Relaxed structures from a DFT study of interstitial F at the 1/2⟨110⟩ edge dislocation in Ag (Fm-3m)

They can include metastable forms and reference structures, such as a clean host or a free molecule. Learned potentials proposed many of the starting structures, and made any amorphous part.

The defect in the dipole's cell (Ag744F), relaxed in PBEsol with the first 504 atoms held:
745
Lattice="44.7243 0 0 0.0742 28.0606 2.4825 0 0 9.93" pbc="T T T"
Ag 2.851 1.278 0.74
Ag 17.828 1.309 0.727
Ag 5.831 1.37 0.713
Ag 8.823 1.406 0.7
Ag 11.834 1.407 0.698
Ag 14.84 1.382 0.706
Ag 21.371 8.113 0.733
Ag 35.686 0.871 0.828
Ag 38.652 0.923 0.821
Ag 41.619 1.02 0.801
Ag 44.594 1.149 0.772
Ag 2.205 8.219 0.763
Ag 18.615 8.267 0.823
Ag 4.942 8.344 0.886
Ag 15.89 8.344 0.969
Ag 7.666 8.354 1.034
Ag 10.408 8.318 1.119
Ag 13.159 8.323 1.093
Ag 7.291 3.689 1.427
Ag 10.323 3.689 1.405
Ag 13.361 3.683 1.412
Ag 16.388 3.652 1.448
Ag 1.283 3.509 1.516
Ag 19.396 3.549 1.497
Ag 4.277 3.631 1.471
Ag 28.517 10.221 1.529
Ag 31.339 10.193 1.513
Ag 34.165 10.188 1.512
Ag 36.99 10.206 1.524
Ag 39.812 10.262 1.542
Ag 34.188 3.17 1.587
Ag 37.128 3.201 1.586
Ag 40.073 3.27 1.574
Ag 43.03 3.377 1.551
Ag 22.903 10.407 1.585
Ag 42.62 10.367 1.566
Ag 0.684 10.513 1.605
Ag 20.121 10.562 1.635
Ag 39.712 17.345 1.584
Ag 3.462 10.659 1.667
Ag 6.243 10.733 1.748
Ag 17.342 10.686 1.708
Ag 42.49 17.479 1.653
Ag 0.55 17.631 1.697
Ag 3.353 17.748 1.724
Ag 6.171 17.817 1.743
Ag 14.646 17.824 1.748
Ag 9.02 10.729 1.817
Ag 11.79 10.718 1.832
Ag 14.562 10.723 1.789
Ag 8.997 17.844 1.758
Ag 11.822 17.844 1.761
Ag 8.808 5.973 2.09
Ag 11.844 5.965 2.076
Ag 14.892 5.957 2.115
Ag 17.975 5.896 2.209
Ag 5.738 5.956 2.161
Ag 41.464 5.625 2.344
Ag 23.972 5.651 2.331
Ag 44.409 5.737 2.311
Ag 21.005 5.773 2.288
Ag 2.676 5.865 2.253
Ag 38.246 19.675 2.345
Ag 29.819 5.511 2.363
Ag 32.726 5.492 2.366
Ag 35.631 5.503 2.367
Ag 38.542 5.545 2.361
Ag 26.904 5.562 2.354
Ag 35.565 12.558 2.35
Ag 38.371 12.588 2.378
Ag 41.173 12.672 2.41
Ag 43.964 12.809 2.443
Ag 7.437 27.154 2.445
Ag 10.408 27.176 2.444
Ag 13.383 27.163 2.445
Ag 2.026 12.96 2.481
Ag 18.78 12.996 2.5
Ag 4.818 13.067 2.527
Ag 40.976 19.775 2.482
Ag 40.269 26.726 2.541
Ag 43.249 26.849 2.509
Ag 1.503 26.981 2.479
Ag 4.472 27.089 2.455
Ag 16.354 27.112 2.452
Ag 7.614 13.105 2.576
Ag 10.404 13.104 2.605
Ag 13.193 13.098 2.594
Ag 15.985 13.076 2.55
Ag 43.745 19.926 2.555
Ag 1.839 20.052 2.575
Ag 4.688 20.14 2.578
Ag 7.549 20.188 2.581
Ag 10.413 20.203 2.584
Ag 13.275 20.193 2.583
Ag 37.287 26.649 2.564
Ag 1.36 1.215 3.238
Ag 4.34 1.331 3.207
Ag 7.325 1.394 3.187
Ag 10.328 1.41 3.181
Ag 13.339 1.399 3.183
Ag 16.335 1.353 3.197
Ag 31.307 7.837 3.17
Ag 34.17 7.833 3.171
Ag 25.595 7.933 3.179
Ag 28.447 7.867 3.174
Ag 37.033 7.854 3.174
Ag 39.893 7.911 3.177
Ag 22.768 8.042 3.195
Ag 42.737 8.008 3.181
Ag 0.821 8.142 3.21
Ag 36.953 14.933 3.188
Ag 39.749 14.986 3.238
Ag 37.169 0.891 3.308
Ag 40.134 0.966 3.295
Ag 43.105 1.082 3.269
Ag 19.987 8.192 3.252
Ag 3.578 8.291 3.299
Ag 42.539 15.107 3.282
Ag 0.601 15.26 3.319
Ag 17.251 8.322 3.375
Ag 6.304 8.363 3.445
Ag 3.395 15.386 3.351
Ag 6.198 15.457 3.383
Ag 9.004 15.478 3.409
Ag 11.808 15.476 3.415
Ag 14.612 15.46 3.395
Ag 0.195 22.325 3.434
Ag 3.134 22.431 3.405
Ag 6.052 22.502 3.391
Ag 8.961 22.537 3.387
Ag 11.866 22.54 3.388
Ag 14.774 22.515 3.392
Ag 14.527 8.338 3.522
Ag 41.941 22.197 3.485
Ag 9.034 8.334 3.572
Ag 11.785 8.315 3.603
Ag 38.895 22.092 3.571
Ag 5.781 3.67 3.93
Ag 8.806 3.692 3.894
Ag 11.843 3.686 3.887
Ag 14.876 3.675 3.91
Ag 41.549 3.32 4.047
Ag 44.516 3.442 4.017
Ag 20.892 3.481 4.002
Ag 2.778 3.575 3.977
Ag 17.894 3.609 3.955
Ag 29.928 10.204 4.002
Ag 32.752 10.188 3.993
Ag 35.578 10.193 3.999
Ag 38.402 10.228 4.015
Ag 24.3 10.341 4.05
Ag 41.218 10.309 4.035
Ag 38.321 17.31 4.025
Ag 35.658 3.181 4.069
Ag 38.599 3.23 4.064
Ag 44.016 10.436 4.065
Ag 21.511 10.482 4.09
Ag 2.073 10.59 4.115
Ag 41.101 17.405 4.104
Ag 18.733 10.634 4.151
Ag 4.852 10.708 4.189
Ag 15.952 10.715 4.233
Ag 43.88 17.557 4.16
Ag 1.949 17.695 4.195
Ag 4.76 17.789 4.216
Ag 7.584 17.835 4.234
Ag 10.41 17.846 4.244
Ag 13.234 17.837 4.239
Ag 43.327 24.556 4.23
Ag 1.575 24.684 4.197
Ag 4.529 24.784 4.176
Ag 7.472 24.844 4.168
Ag 10.412 24.866 4.168
Ag 13.353 24.854 4.169
Ag 7.633 10.738 4.27
Ag 10.406 10.721 4.314
Ag 13.175 10.72 4.3
Ag 40.337 24.427 4.273
Ag 16.433 5.937 4.64
Ag 7.278 5.972 4.6
Ag 10.327 5.968 4.559
Ag 13.363 5.963 4.571
Ag 19.499 5.839 4.736
Ag 4.199 5.92 4.693
Ag 28.363 5.532 4.842
Ag 31.273 5.498 4.847
Ag 34.178 5.494 4.849
Ag 37.086 5.52 4.848
Ag 25.441 5.602 4.827
Ag 40.001 5.581 4.837
Ag 22.495 5.708 4.795
Ag 42.932 5.678 4.812
Ag 1.173 5.801 4.769
Ag 34.163 12.555 4.823
Ag 36.968 12.568 4.845
Ag 39.773 12.623 4.877
Ag 42.57 12.736 4.909
Ag 0.633 12.886 4.944
Ag 39.609 19.711 4.902
Ag 2.988 27.04 4.948
Ag 5.954 27.127 4.931
Ag 14.869 27.143 4.93
Ag 8.922 27.17 4.926
Ag 11.896 27.174 4.927
Ag 3.421 13.022 4.986
Ag 17.383 13.045 5.007
Ag 6.216 13.094 5.035
Ag 42.354 19.851 5.01
Ag 38.779 26.68 5.037
Ag 41.759 26.784 5.008
Ag 44.739 26.916 4.976
Ag 9.01 13.107 5.078
Ag 11.798 13.101 5.087
Ag 14.588 13.092 5.058
Ag 0.425 19.994 5.052
Ag 3.261 20.101 5.06
Ag 6.118 20.168 5.062
Ag 8.981 20.199 5.065
Ag 11.844 20.201 5.067
Ag 14.705 20.178 5.064
Ag 44.594 1.149 5.736
Ag 2.851 1.278 5.705
Ag 17.828 1.309 5.692
Ag 5.831 1.37 5.678
Ag 8.823 1.406 5.665
Ag 11.834 1.407 5.663
Ag 14.84 1.382 5.671
Ag 29.877 7.848 5.654
Ag 32.739 7.832 5.652
Ag 35.602 7.84 5.655
Ag 27.019 7.895 5.659
Ag 38.464 7.878 5.658
Ag 24.177 7.982 5.667
Ag 41.318 7.954 5.66
Ag 21.371 8.113 5.698
Ag 44.147 8.07 5.673
Ag 2.206 8.219 5.728
Ag 38.352 14.95 5.695
Ag 41.145 15.039 5.744
Ag 35.686 0.87 5.793
Ag 38.651 0.923 5.786
Ag 41.619 1.02 5.766
Ag 18.615 8.267 5.788
Ag 43.932 15.184 5.784
Ag 1.997 15.329 5.818
Ag 4.796 15.429 5.849
Ag 4.942 8.344 5.851
Ag 15.89 8.344 5.934
Ag 16.013 15.44 5.86
Ag 7.601 15.472 5.88
Ag 10.407 15.479 5.898
Ag 13.21 15.471 5.89
Ag 43.437 22.262 5.939
Ag 1.668 22.382 5.9
Ag 4.594 22.471 5.879
Ag 7.507 22.523 5.871
Ag 10.414 22.542 5.87
Ag 13.32 22.531 5.872
Ag 7.666 8.354 5.999
Ag 40.428 22.137 6.005
Ag 10.408 8.318 6.084
Ag 13.159 8.323 6.058
Ag 4.277 3.631 6.436
Ag 7.291 3.689 6.392
Ag 10.324 3.689 6.37
Ag 13.361 3.683 6.378
Ag 16.388 3.652 6.413
Ag 40.073 3.27 6.54
Ag 43.03 3.377 6.516
Ag 1.283 3.509 6.481
Ag 19.396 3.549 6.462
Ag 28.517 10.221 6.494
Ag 31.34 10.193 6.478
Ag 34.165 10.188 6.477
Ag 36.99 10.206 6.489
Ag 39.812 10.262 6.507
Ag 42.62 10.367 6.531
Ag 39.712 17.345 6.549
Ag 34.188 3.17 6.552
Ag 37.128 3.201 6.55
Ag 22.903 10.407 6.55
Ag 0.684 10.512 6.57
Ag 20.121 10.562 6.6
Ag 3.462 10.659 6.632
Ag 42.49 17.479 6.618
Ag 8.942 24.859 6.65
Ag 6.243 10.733 6.713
Ag 17.343 10.687 6.673
Ag 0.55 17.631 6.662
Ag 3.353 17.748 6.689
Ag 6.171 17.817 6.708
Ag 8.997 17.844 6.723
Ag 11.822 17.844 6.725
Ag 14.646 17.824 6.713
Ag 41.834 24.489 6.733
Ag 0.092 24.622 6.695
Ag 3.054 24.738 6.667
Ag 6.001 24.819 6.653
Ag 14.825 24.834 6.654
Ag 11.883 24.864 6.651
Ag 9.02 10.73 6.781
Ag 11.79 10.718 6.797
Ag 14.563 10.723 6.754
Ag 38.835 24.379 6.779
Ag 11.843 5.965 7.041
Ag 5.738 5.956 7.126
Ag 8.807 5.973 7.055
Ag 14.893 5.957 7.08
Ag 2.676 5.865 7.218
Ag 17.974 5.896 7.174
Ag 29.819 5.511 7.328
Ag 32.726 5.492 7.331
Ag 35.631 5.503 7.332
Ag 38.542 5.546 7.326
Ag 26.904 5.562 7.319
Ag 41.464 5.625 7.309
Ag 23.972 5.651 7.296
Ag 44.409 5.737 7.276
Ag 21.005 5.773 7.252
Ag 35.565 12.558 7.314
Ag 38.371 12.589 7.343
Ag 38.246 19.675 7.31
Ag 41.173 12.673 7.375
Ag 43.964 12.809 7.408
Ag 2.026 12.96 7.446
Ag 40.976 19.775 7.447
Ag 1.503 26.981 7.444
Ag 4.472 27.089 7.42
Ag 16.354 27.112 7.416
Ag 7.437 27.154 7.41
Ag 10.408 27.176 7.409
Ag 13.383 27.163 7.411
Ag 18.78 12.996 7.465
Ag 4.818 13.067 7.492
Ag 7.614 13.105 7.541
Ag 15.985 13.076 7.515
Ag 43.745 19.926 7.52
Ag 1.839 20.052 7.54
Ag 4.688 20.14 7.543
Ag 7.549 20.188 7.546
Ag 10.413 20.203 7.549
Ag 13.275 20.193 7.548
Ag 37.287 26.649 7.529
Ag 40.269 26.726 7.506
Ag 43.249 26.849 7.474
Ag 10.404 13.104 7.57
Ag 13.192 13.098 7.559
Ag 10.327 1.41 8.146
Ag 13.339 1.398 8.148
Ag 31.307 7.837 8.135
Ag 34.17 7.833 8.136
Ag 25.595 7.933 8.144
Ag 28.447 7.867 8.139
Ag 37.033 7.854 8.139
Ag 39.893 7.911 8.141
Ag 42.737 8.008 8.146
Ag 43.105 1.082 8.234
Ag 1.36 1.215 8.203
Ag 4.34 1.331 8.172
Ag 7.325 1.394 8.152
Ag 16.335 1.353 8.162
Ag 22.768 8.043 8.16
Ag 0.821 8.142 8.175
Ag 19.987 8.192 8.217
Ag 36.954 14.932 8.153
Ag 39.749 14.986 8.203
Ag 42.539 15.107 8.247
Ag 37.169 0.891 8.273
Ag 40.134 0.966 8.26
Ag 3.578 8.291 8.264
Ag 17.251 8.322 8.34
Ag 0.601 15.26 8.284
Ag 3.395 15.386 8.316
Ag 6.198 15.457 8.348
Ag 6.304 8.363 8.41
Ag 9.004 15.478 8.374
Ag 11.808 15.476 8.38
Ag 14.612 15.46 8.36
Ag 41.941 22.198 8.45
Ag 0.196 22.325 8.399
Ag 3.134 22.43 8.37
Ag 6.052 22.502 8.356
Ag 8.961 22.537 8.352
Ag 11.866 22.54 8.353
Ag 14.774 22.515 8.357
Ag 9.034 8.333 8.537
Ag 14.527 8.338 8.487
Ag 38.895 22.092 8.536
Ag 11.785 8.315 8.568
Ag 2.778 3.575 8.942
Ag 17.894 3.609 8.92
Ag 5.782 3.67 8.895
Ag 8.805 3.692 8.86
Ag 11.843 3.686 8.852
Ag 14.877 3.675 8.874
Ag 35.658 3.181 9.034
Ag 38.599 3.23 9.029
Ag 41.55 3.319 9.012
Ag 44.516 3.442 8.982
Ag 20.893 3.481 8.967
Ag 29.928 10.204 8.967
Ag 32.752 10.188 8.958
Ag 35.578 10.193 8.964
Ag 38.402 10.228 8.98
Ag 24.3 10.341 9.015
Ag 41.218 10.309 9
Ag 44.016 10.436 9.03
Ag 38.321 17.309 8.989
Ag 21.51 10.483 9.055
Ag 2.073 10.59 9.08
Ag 18.732 10.634 9.116
Ag 41.101 17.405 9.068
Ag 43.88 17.557 9.124
Ag 4.529 24.783 9.141
Ag 7.472 24.844 9.133
Ag 10.413 24.866 9.133
Ag 13.353 24.854 9.134
Ag 4.852 10.708 9.154
Ag 7.633 10.737 9.235
Ag 15.952 10.715 9.198
Ag 1.949 17.695 9.159
Ag 4.761 17.789 9.18
Ag 7.584 17.835 9.198
Ag 10.41 17.847 9.208
Ag 13.234 17.837 9.203
Ag 40.337 24.427 9.238
Ag 43.327 24.556 9.195
Ag 1.575 24.684 9.162
Ag 10.405 10.721 9.279
Ag 13.175 10.721 9.265
Ag 10.328 5.968 9.524
Ag 13.363 5.963 9.535
Ag 16.434 5.937 9.606
Ag 7.278 5.973 9.566
Ag 1.173 5.801 9.734
Ag 19.5 5.839 9.701
Ag 4.199 5.92 9.658
Ag 28.363 5.532 9.807
Ag 31.273 5.498 9.812
Ag 34.178 5.494 9.814
Ag 37.086 5.52 9.813
Ag 25.441 5.602 9.792
Ag 40.001 5.581 9.802
Ag 22.495 5.708 9.76
Ag 42.932 5.678 9.777
Ag 34.163 12.555 9.788
Ag 36.968 12.568 9.81
Ag 39.773 12.623 9.842
Ag 42.57 12.736 9.874
Ag 0.633 12.886 9.909
Ag 39.609 19.711 9.866
Ag 44.739 26.916 9.94
Ag 2.988 27.04 9.912
Ag 5.954 27.127 9.895
Ag 14.869 27.143 9.894
Ag 8.921 27.17 9.89
Ag 11.896 27.174 9.892
Ag 3.421 13.022 9.951
Ag 17.383 13.045 9.972
Ag 6.216 13.094 10
Ag 9.01 13.106 10.043
Ag 14.588 13.092 10.023
Ag 42.354 19.851 9.974
Ag 0.425 19.994 10.016
Ag 3.261 20.101 10.024
Ag 6.118 20.168 10.026
Ag 8.981 20.199 10.029
Ag 11.844 20.201 10.031
Ag 14.705 20.178 10.028
Ag 38.779 26.68 10.001
Ag 41.759 26.784 9.972
Ag 11.798 13.101 10.052
Ag 29.877 7.848 10.619
Ag 32.739 7.832 10.617
Ag 35.602 7.84 10.62
Ag 27.019 7.895 10.624
Ag 38.464 7.878 10.623
Ag 24.177 7.982 10.632
Ag 41.318 7.954 10.625
Ag 44.147 8.07 10.638
Ag 38.352 14.95 10.66
Ag 41.145 15.039 10.708
Ag 43.932 15.184 10.748
Ag 1.997 15.329 10.782
Ag 4.796 15.429 10.813
Ag 16.014 15.439 10.824
Ag 7.601 15.472 10.844
Ag 4.595 22.471 10.843
Ag 7.507 22.523 10.835
Ag 10.414 22.542 10.834
Ag 13.32 22.531 10.836
Ag 10.406 15.479 10.862
Ag 13.21 15.471 10.854
Ag 43.437 22.262 10.903
Ag 1.668 22.382 10.864
Ag 40.428 22.137 10.969
Ag 3.054 24.739 11.631
Ag 6.002 24.819 11.617
Ag 14.825 24.834 11.618
Ag 8.943 24.859 11.614
Ag 11.883 24.864 11.615
Ag 38.835 24.379 11.743
Ag 41.834 24.489 11.697
Ag 0.092 24.622 11.659
Ag 26.772 0.938 0.793
Ag 29.731 0.876 0.813
Ag 32.721 0.877 0.826
Ag 23.803 1.054 0.771
Ag 20.811 1.197 0.753
Ag 22.39 3.415 1.533
Ag 28.302 3.212 1.576
Ag 31.242 3.176 1.581
Ag 25.357 3.294 1.558
Ag 25.702 10.286 1.554
Ag 25.831 17.352 1.601
Ag 23.054 17.523 1.646
Ag 20.265 17.663 1.685
Ag 17.461 17.763 1.718
Ag 32.795 19.698 2.193
Ag 35.531 19.675 2.233
Ag 32.762 12.552 2.339
Ag 30.057 19.684 2.256
Ag 27.154 12.604 2.39
Ag 29.957 12.565 2.356
Ag 24.355 12.704 2.423
Ag 27.311 19.651 2.366
Ag 21.567 12.854 2.457
Ag 24.575 19.819 2.483
Ag 21.78 19.961 2.523
Ag 28.278 26.648 2.527
Ag 25.296 26.751 2.484
Ag 22.287 26.91 2.483
Ag 19.314 27.028 2.464
Ag 18.963 20.075 2.551
Ag 16.125 20.15 2.571
Ag 34.311 26.642 2.577
Ag 31.322 26.667 2.579
Ag 22.31 1.122 3.241
Ag 19.318 1.258 3.222
Ag 28.583 14.941 3.2
Ag 31.375 14.925 3.161
Ag 34.162 14.922 3.158
Ag 25.787 15.006 3.249
Ag 28.252 0.895 3.29
Ag 31.22 0.861 3.297
Ag 34.207 0.871 3.313
Ag 25.289 0.991 3.266
Ag 22.999 15.148 3.284
Ag 20.211 15.296 3.32
Ag 17.414 15.403 3.357
Ag 23.463 22.241 3.401
Ag 20.555 22.363 3.39
Ag 17.662 22.455 3.388
Ag 26.651 22.095 3.547
Ag 32.868 22.063 3.725
Ag 35.854 22.055 3.664
Ag 29.945 22.059 3.833
Ag 32.777 17.303 3.938
Ag 23.876 3.35 4.029
Ag 27.108 10.246 4.024
Ag 27.225 17.313 4.049
Ag 30.008 17.3 3.969
Ag 35.546 17.29 3.96
Ag 26.832 3.244 4.053
Ag 29.773 3.186 4.062
Ag 32.714 3.168 4.066
Ag 24.44 17.437 4.106
Ag 21.659 17.594 4.147
Ag 18.863 17.717 4.183
Ag 16.053 17.797 4.215
Ag 25.195 24.454 4.168
Ag 22.183 24.613 4.196
Ag 19.226 24.727 4.183
Ag 16.289 24.808 4.174
Ag 28.265 24.32 4.25
Ag 37.342 24.355 4.324
Ag 31.347 24.378 4.378
Ag 34.344 24.354 4.364
Ag 31.422 19.697 4.7
Ag 34.166 19.689 4.685
Ag 31.36 12.555 4.827
Ag 28.67 19.683 4.768
Ag 36.892 19.665 4.767
Ag 25.754 12.648 4.889
Ag 28.555 12.58 4.854
Ag 22.96 12.776 4.92
Ag 25.944 19.731 4.911
Ag 17.832 27.075 4.941
Ag 20.174 12.928 4.959
Ag 23.17 19.883 4.979
Ag 20.372 20.02 5.02
Ag 17.545 20.116 5.042
Ag 29.773 26.623 5.026
Ag 26.789 26.692 4.977
Ag 23.802 26.818 4.959
Ag 20.802 26.967 4.955
Ag 32.818 26.646 5.064
Ag 35.805 26.64 5.059
Ag 32.769 14.925 5.637
Ag 23.798 1.057 5.736
Ag 20.814 1.192 5.714
Ag 29.981 14.929 5.66
Ag 35.558 14.922 5.652
Ag 27.185 14.962 5.71
Ag 26.772 0.929 5.765
Ag 29.735 0.868 5.776
Ag 32.71 0.858 5.785
Ag 24.391 15.069 5.75
Ag 21.604 15.223 5.783
Ag 18.813 15.356 5.82
Ag 24.896 22.164 5.776
Ag 22.004 22.3 5.867
Ag 19.109 22.411 5.869
Ag 16.215 22.488 5.871
Ag 28.279 22.073 6.125
Ag 37.371 22.064 6.101
Ag 31.358 22.063 6.243
Ag 34.345 22.055 6.179
Ag 31.392 17.306 6.43
Ag 34.161 17.296 6.426
Ag 28.304 3.209 6.54
Ag 31.243 3.172 6.545
Ag 25.358 3.293 6.523
Ag 22.387 3.416 6.498
Ag 25.702 10.286 6.518
Ag 28.62 17.301 6.48
Ag 36.934 17.29 6.471
Ag 25.829 17.366 6.557
Ag 23.048 17.517 6.607
Ag 20.262 17.66 6.649
Ag 17.459 17.763 6.682
Ag 26.71 24.425 6.655
Ag 23.691 24.534 6.671
Ag 20.705 24.67 6.668
Ag 17.759 24.77 6.659
Ag 29.769 24.336 6.807
Ag 35.838 24.344 6.829
Ag 32.834 24.355 6.854
Ag 30.029 19.703 7.2
Ag 32.787 19.697 7.16
Ag 35.527 19.675 7.199
Ag 29.958 12.564 7.321
Ag 32.762 12.552 7.305
Ag 27.313 19.665 7.332
Ag 27.154 12.603 7.355
Ag 24.355 12.703 7.387
Ag 21.567 12.852 7.421
Ag 24.558 19.819 7.42
Ag 22.301 26.894 7.435
Ag 19.318 27.023 7.428
Ag 21.774 19.957 7.489
Ag 16.124 20.149 7.535
Ag 18.959 20.072 7.513
Ag 28.277 26.643 7.495
Ag 31.285 26.622 7.519
Ag 34.305 26.634 7.545
Ag 25.287 26.756 7.457
Ag 31.377 14.926 8.126
Ag 34.162 14.924 8.123
Ag 26.285 22.13 8.057
Ag 28.249 0.889 8.249
Ag 25.293 0.986 8.227
Ag 22.305 1.129 8.21
Ag 19.319 1.258 8.185
Ag 28.585 14.939 8.164
Ag 25.787 15.003 8.211
Ag 22.995 15.14 8.247
Ag 31.22 0.863 8.262
Ag 34.197 0.863 8.27
Ag 20.21 15.295 8.285
Ag 17.414 15.403 8.322
Ag 23.448 22.239 8.341
Ag 20.553 22.359 8.348
Ag 17.66 22.453 8.352
Ag 35.855 22.055 8.626
Ag 29.825 22.052 8.68
Ag 32.857 22.06 8.673
Ag 30.01 17.299 8.927
Ag 32.775 17.307 8.905
Ag 35.545 17.291 8.925
Ag 26.833 3.246 9.015
Ag 29.771 3.185 9.025
Ag 32.714 3.17 9.028
Ag 23.879 3.349 8.993
Ag 27.108 10.245 8.989
Ag 27.23 17.306 9.001
Ag 24.428 17.417 9.058
Ag 21.655 17.594 9.114
Ag 18.861 17.716 9.149
Ag 19.229 24.725 9.146
Ag 16.29 24.808 9.138
Ag 16.052 17.797 9.181
Ag 28.221 24.306 9.226
Ag 25.168 24.467 9.175
Ag 22.183 24.611 9.151
Ag 31.297 24.34 9.308
Ag 34.333 24.347 9.326
Ag 37.34 24.355 9.288
Ag 31.404 19.716 9.647
Ag 34.157 19.693 9.649
Ag 36.888 19.665 9.73
Ag 28.556 12.578 9.819
Ag 31.36 12.557 9.792
Ag 28.675 19.651 9.759
Ag 25.753 12.645 9.854
Ag 22.96 12.775 9.886
Ag 20.174 12.929 9.925
Ag 25.892 19.627 9.859
Ag 23.784 26.835 9.928
Ag 20.804 26.966 9.916
Ag 17.834 27.074 9.904
Ag 23.161 19.894 9.951
Ag 20.364 20.019 9.985
Ag 17.542 20.116 10.008
Ag 29.775 26.624 9.985
Ag 32.79 26.625 10.015
Ag 35.799 26.638 10.021
Ag 26.787 26.658 9.96
F 26.879 21.805 10.179
Ag 29.981 14.931 10.624
Ag 32.77 14.924 10.602
Ag 35.559 14.922 10.617
Ag 27.185 14.959 10.672
Ag 24.391 15.067 10.715
Ag 21.606 15.226 10.749
Ag 18.815 15.357 10.786
Ag 21.971 22.31 10.836
Ag 19.103 22.412 10.834
Ag 16.215 22.488 10.837
Ag 24.751 22.188 10.904
Ag 34.358 22.057 11.139
Ag 37.372 22.064 11.066
Ag 31.435 22.071 11.167
Ag 28.62 17.294 11.449
Ag 31.394 17.304 11.392
Ag 34.163 17.295 11.39
Ag 36.934 17.291 11.436
Ag 28.68 22.058 11.395
Ag 20.694 24.68 11.637
Ag 17.755 24.771 11.624
Ag 26.732 24.351 11.692
Ag 23.653 24.578 11.651
Ag 35.842 24.346 11.793
Ag 29.87 24.427 11.795
Ag 32.847 24.37 11.816
